We ran r2SCAN+rVV10 on Pb₂Cs₃Br₄Cl₃ (No. 44) and found that its formation energy from the elements is -1.71 eV atom⁻¹.